DFT results

r2SCAN meta-GGA run on ZrPdAuIn (F-43m), +1% biaxial strain in the (111) plane finished: lattice constant a = 6.704 Å, density = 11.23 g/cm³, mean distance to the nearest neighbour = 2.863 Å, shortest distance from Zr to its first shell of neighbours = 2.864 Å, longest distance from Zr to its first shell of neighbours = 2.916 Å, strain normal to the (111) plane = -0.824 %
r2SCAN meta-GGA run on Zr2CrAg (P4/mmm), +1% biaxial strain in the (001) plane finished: lattice constant a = 3.255 Å, lattice constant c = 7.029 Å, density = 7.631 g/cm³, mean distance to the nearest neighbour = 2.833 Å, shortest distance from Cr to its first shell of neighbours = 2.764 Å, longest distance from Cr to its first shell of neighbours = 2.764 Å
r²SCAN+D3(BJ) run on Nb2PdSe6 (C2/m), (100) in-plane biaxial strain of +1.5% finished: lattice constant a = 13.26 Å, lattice constant b = 3.591 Å, lattice constant c = 8.745 Å, density = 6.372 g/cm³, mean distance to the nearest neighbour = 2.548 Å, shortest distance from Nb to its first shell of neighbours = 2.581 Å
r2SCAN meta-GGA run on hexagonal ε-niobium(III) nitride, at 1.5 GPa finished: lattice constant a = 2.976 Å, lattice constant c = 11.23 Å, density = 8.244 g/cm³, mean distance to the nearest neighbour = 2.210 Å, shortest distance from N to its first shell of neighbours = 2.201 Å, longest distance from N to its first shell of neighbours = 2.237 Å [measured: NbN (hexagonal) at ambient pressure: density 8.43 g/cm³; NbN (hexagonal, P63/mmc) at ambient pressure: a = 2.96, c = 11.27 Å]
r2SCAN meta-GGA run on Bi3Ca7O2 (I4/mmm) finished: lattice constant a = 4.731 Å, lattice constant c = 27.01 Å, density = 5.161 g/cm³, mean distance to the nearest neighbour = 2.707 Å
r2SCAN meta-GGA run on Nb3Mn5Co3Al (P3m1) finished: lattice constant a = 4.722 Å, lattice constant c = 7.717 Å, density = 8.439 g/cm³, mean distance to the nearest neighbour = 2.452 Å
r2SCAN meta-GGA run on TaSSe, sheet finished: lattice constant a = 3.403 Å, mean distance to the nearest neighbour = 2.515 Å, height between the outermost atoms = 3.206 Å
r2SCAN meta-GGA run on CoIr5Ta2 (Amm2), (001) in-plane biaxial strain of +1% finished: lattice constant a = 4.461 Å, lattice constant b = 5.565 Å, lattice constant c = 9.442 Å, density = 19.58 g/cm³, mean distance to the nearest neighbour = 2.691 Å, shortest distance from Co to its first shell of neighbours = 2.683 Å